zircon (ZrSiO4), complex of an Y atom occupying a Zr lattice site and a N atom occupying an O lattice site, in its lowest form at each charge by DD-r2SCAN (remark: not checked against measurements) → relaxation volume in charge state 0 11.0 Å³
sinoite (disilicon dinitride oxide), complex of N on the O site and a C atom occupying a N lattice site, in its lowest form at each charge by DFT-r2SCAN (remark: not checked against measurements) → ΔV_rel (q = +1, EF = EV) -3.6 Å³, Ω_rel for q = +1 with EF at the conduction-band minimum 7.0 Å³
theta-alumina, complex of an O-site vacancy and a Ga atom occupying an Al lattice site, in its lowest form at each charge by DD-r2SCAN (remark: not checked against measurements) → ΔV_rel (q = -1, EF = EV) 2.4 Å³, Ω_rel for q = -1 with EF at the conduction-band minimum -4.8 Å³
monoclinic hafnium oxide, complex of a Si atom occupying a Hf lattice site and a Si atom occupying a Hf lattice site, in its lowest form at each charge by DFT-r2SCAN (remark: not checked against measurements) → relaxation volume in charge state 0 -1.5 Å³, slope of the defect formation energy versus biaxial strain in the (001) plane (tensile positive) for charge state 0 174 meV/%, dE_f/dε (uniaxial stress ∥ [100], tensile ε > 0, q = 0) -38 meV/%
anatase TiO2 [I41/amd], interstitial He, in the lowest form on its migration path by DFT-PBEsol (remark: not checked against measurements) → relaxation volume in charge state 0 2.4 Å³
gallium nitride, complex of a Ga-site vacancy and a Be atom occupying a Ga lattice site, in its lowest form at each charge by DD-r2SCAN (remark: not checked against measurements) → ΔV_rel (q = -2, EF = EV) -3.0 Å³, Ω_rel for q = -2 with EF at the conduction-band minimum -15.1 Å³, strain derivative of the defect formation energy, dE_f/dε, for biaxial tension in the (001) plane, q = -2, EF at the VBM 116 meV/%, minimum ∂E_form/∂ε over orientations, uniaxial tension along [100] with lateral relaxation, charge state -2, Fermi level at Ev 19 meV/%, max. dE_f/dε over orientations (uniaxial stress ∥ [100], tensile ε > 0, q = -2, EF = E_VBM) 50 meV/%
gallium arsenide, vanadium at an interstitial site, in the lowest form on its migration path by DFT-HSE06 (remark: the same calculation in r2SCAN missed its lab check) → ΔV_rel (q = +2, EF = EV) 13.1 Å³, Ω_rel for q = +2 with EF at the conduction-band minimum 50.6 Å³
cubic yttrium oxide [No. 206], complex of a N atom occupying an O lattice site and an Al atom occupying an Y lattice site, in its lowest form at each charge by DFT-r2SCAN (remark: not checked against measurements) → ΔV_rel (q = -1, EF = EV) -9.9 Å³, Ω_rel for q = -1 with EF at the conduction-band minimum -14.2 Å³, minimum dE_f/dε over defect orientations for biaxial tensile strain in the (001) plane, q = -1, EF at the VBM 57 meV/%, largest (most positive) strain derivative of the formation energy among defect orientations, (001) biaxial tension, charge state -1, Fermi level at the valence band maximum 109 meV/%, minimum ∂E_form/∂ε over orientations, uniaxial tension along [110] with lateral relaxation, charge state -1, Fermi level at Ev 2 meV/%, max. dE_f/dε over orientations (uniaxial stress ∥ [110], tensile ε > 0, q = -1, EF = E_VBM) 49 meV/%
zircon-type hafnium silicate, S at an interstitial site, in the lowest form on its migration path by DFT-PBEsol (remark: not checked against measurements) → ΔV_rel (q = +2, EF = EV) 11.1 Å³, Ω_rel for q = +2 with EF at the conduction-band minimum 18.4 Å³
CuAu-I ordered InGaAs2 [P-4m2], interstitial Br, an ordered alloy, in the lowest form on its migration path by DFT-r2SCAN (remark: not checked against measurements) → ΔV_rel (q = -1, EF = EV) 26.8 Å³, Ω_rel for q = -1 with EF at the conduction-band minimum 11.4 Å³
beta-silicon carbide, complex of a B atom occupying a Si lattice site and an Al atom occupying a Si lattice site, in its lowest form at each charge by DFT-HSE06 (remark: the pair may not be bound; not checked against measurements) → ΔV_rel (q = -2, EF = EV) -2.1 Å³, Ω_rel for q = -2 with EF at the conduction-band minimum -1.3 Å³, minimum dE_f/dε over defect orientations for biaxial tensile strain in the (001) plane, q = -2, EF at the VBM 34 meV/%, largest (most positive) strain derivative of the formation energy among defect orientations, (001) biaxial tension, charge state -2, Fermi level at the valence band maximum 43 meV/%, minimum ∂E_form/∂ε over orientations, uniaxial tension along [110] with lateral relaxation, charge state -2, Fermi level at Ev 16 meV/%, max. dE_f/dε over orientations (uniaxial stress ∥ [110], tensile ε > 0, q = -2, EF = E_VBM) 25 meV/%
rhombohedral LaAlO3 [R-3c], N on O's site next to a vacancy of O, in its lowest form at each charge by DFT-HSE06 (remark: rough, as the host's stress is far from linear; not checked against measurements) → ΔV_rel (q = +1, EF = EV) 1.4 Å³, Ω_rel for q = +1 with EF at the conduction-band minimum 0.0 Å³, strain derivative of the defect formation energy, dE_f/dε, for biaxial tension in the (001) plane, q = +1, EF at the VBM 2 meV/%, minimum ∂E_form/∂ε over orientations, uniaxial tension along [100] with lateral relaxation, charge state +1, Fermi level at Ev -61 meV/%, max. dE_f/dε over orientations (uniaxial stress ∥ [100], tensile ε > 0, q = +1, EF = E_VBM) 34 meV/%
α-quartz silica [No. 154], complex of a Mg atom occupying a Si lattice site and a C atom occupying a Si lattice site, in its lowest form at each charge by DD-r2SCAN (remark: not checked against measurements) → ΔV_rel (q = -2, EF = EV) -6.9 Å³, Ω_rel for q = -2 with EF at the conduction-band minimum -48.2 Å³, strain derivative of the defect formation energy, dE_f/dε, for biaxial tension in the (001) plane, q = -2, EF at the VBM 10 meV/%, minimum ∂E_form/∂ε over orientations, uniaxial tension along [100] with lateral relaxation, charge state -2, Fermi level at Ev -35 meV/%, max. dE_f/dε over orientations (uniaxial stress ∥ [100], tensile ε > 0, q = -2, EF = E_VBM) 54 meV/%
rutile SnO2 [P42/mnm], Bi on Sn's site, in its lowest form at each charge by DFT-HSE06 (remark: not checked against measurements) → relaxation volume in charge state 0 9.0 Å³
tantalum [No. 229], B at an interstitial site, most stable site, B next to 6 Ta by DFT-r2SCAN (remark: rough, from a coarse k-mesh) → defect relaxation volume 10.5 Å³
silicon, complex of Co at an interstitial site and a Zn substitutional, in its lowest form at each charge by DFT-HSE06 (remark: the spin is unsure) → relaxation volume in charge state 0 5.7 Å³, minimum dE_f/dε over defect orientations for biaxial tensile strain in the (001) plane, charge state 0 -71 meV/%, maximum dE_f/dε over defect orientations for biaxial tensile strain in the (001) plane, charge state 0 -30 meV/%, strain derivative of the defect formation energy for uniaxial stress along [110] (tensile strain positive), charge state 0, minimum over defect orientations -48 meV/%, rate of change of the formation energy with uniaxial-stress tensile strain along [110], q = 0, highest value over orientations 20 meV/%
gallium phosphide, Rh atom occupying a Ga lattice site, in its lowest form at each charge by DFT-r2SCAN (remark: the spin is unsure; not checked against measurements) → ΔV_rel (q = -1, EF = EV) -2.6 Å³, Ω_rel for q = -1 with EF at the conduction-band minimum 0.4 Å³, strain derivative of the defect formation energy, dE_f/dε, for biaxial tension in the (001) plane, q = -1, EF at the VBM 17 meV/%, strain derivative of the defect formation energy under uniaxial tension along [110], charge state -1, Fermi level at the VBM 8 meV/%
β-Ga2O3 [C2/m], N on O's site next to S on O's site, in its lowest form at each charge by DD-r2SCAN (remark: not checked against measurements) → ΔV_rel (q = +1, EF = EV) 12.5 Å³, Ω_rel for q = +1 with EF at the conduction-band minimum 19.6 Å³, strain derivative of the defect formation energy, dE_f/dε, for biaxial tension in the (001) plane, q = +1, EF at the VBM -333 meV/%, strain derivative of the defect formation energy under uniaxial tension along [100], charge state +1, Fermi level at the VBM -118 meV/%
monoclinic zirconia, Sb at an interstitial site, in the lowest form on its migration path by DFT-PBEsol (remark: a rival form or path lies close; not checked against measurements) → ΔV_rel (q = -1, EF = EV) 26.6 Å³, Ω_rel for q = -1 with EF at the conduction-band minimum 25.6 Å³
NbAl3 [I4/mmm], B trapped at a vacancy of Al, the lowest of the inequivalent Al sites, B next to 4 Nb and 8 Al by DFT-r2SCAN (remark: rough, from a coarse k-mesh) → defect relaxation volume -8.7 Å³
cubic BAs [F-43m], As on B's site next to As on B's site, in its lowest form at each charge by DFT-r2SCAN (remark: not checked against measurements) → relaxation volume in charge state 0 34.5 Å³, minimum dE_f/dε over defect orientations for biaxial tensile strain in the (001) plane, charge state 0 -536 meV/%, maximum dE_f/dε over defect orientations for biaxial tensile strain in the (001) plane, charge state 0 -327 meV/%, strain derivative of the defect formation energy for uniaxial stress along [110] (tensile strain positive), charge state 0, minimum over defect orientations -265 meV/%, rate of change of the formation energy with uniaxial-stress tensile strain along [110], q = 0, highest value over orientations -96 meV/%
zinc-blende ZnS [F-43m], Ag on Zn's site next to a vacancy of Zn, in its lowest form at each charge by DD-r2SCAN (remark: not checked against measurements) → ΔV_rel (q = -2, EF = EV) -0.7 Å³, Ω_rel for q = -2 with EF at the conduction-band minimum -20.5 Å³, minimum dE_f/dε over defect orientations for biaxial tensile strain in the (001) plane, q = -2, EF at the VBM -9 meV/%, largest (most positive) strain derivative of the formation energy among defect orientations, (001) biaxial tension, charge state -2, Fermi level at the valence band maximum 27 meV/%, minimum ∂E_form/∂ε over orientations, uniaxial tension along [110] with lateral relaxation, charge state -2, Fermi level at Ev -8 meV/%, max. dE_f/dε over orientations (uniaxial stress ∥ [110], tensile ε > 0, q = -2, EF = E_VBM) 36 meV/%
calcium fluoride [No. 225], complex of a F self-interstitial and a Ca-site vacancy, in its lowest form at each charge by DFT-HSE06 (remark: not checked against measurements) → ΔV_rel (q = -1, EF = EV) 16.5 Å³, Ω_rel for q = -1 with EF at the conduction-band minimum 4.3 Å³, strain derivative of the defect formation energy, dE_f/dε, for biaxial tension in the (001) plane, q = -1, EF at the VBM -127 meV/%, minimum ∂E_form/∂ε over orientations, uniaxial tension along [110] with lateral relaxation, charge state -1, Fermi level at Ev -48 meV/%, max. dE_f/dε over orientations (uniaxial stress ∥ [110], tensile ε > 0, q = -1, EF = E_VBM) -18 meV/%
β-silicon nitride [No. 176], complex of a Ge atom occupying a Si lattice site and a C atom occupying a N lattice site, in its lowest form at each charge by DFT-HSE06 (remark: not checked against measurements) → ΔV_rel (q = +1, EF = EV) 5.0 Å³, Ω_rel for q = +1 with EF at the conduction-band minimum 7.2 Å³, strain derivative of the defect formation energy, dE_f/dε, for biaxial tension in the (001) plane, q = +1, EF at the VBM -317 meV/%, minimum ∂E_form/∂ε over orientations, uniaxial tension along [100] with lateral relaxation, charge state +1, Fermi level at Ev -97 meV/%, max. dE_f/dε over orientations (uniaxial stress ∥ [100], tensile ε > 0, q = +1, EF = E_VBM) -82 meV/%